| formula | symmetry | theory | theoretical energy band gap [eV] |
|---|---|---|---|
| monoclinic TeS2 | No. 5 | DD-r2SCANH with spin-orbit coupling | 1.8 |